Calculated properties

* bare Si(100), with buckled dimers (p(2×2)), reaction SiCl4 → SiCl3* + Cl* (dissociative adsorption), simulation cell of area 1.18 nm²: HSE06-D3(BJ)//r2SCAN+rVV10 (remark: not checked against measurements) adsorption energy E_ads of the reactant (negative = exothermic) -0.62 eV, ΔE_rxn (separated reactants → product) -2.47 eV, reaction energy (from the separated reactants to the product, at the best site found) -2.82 eV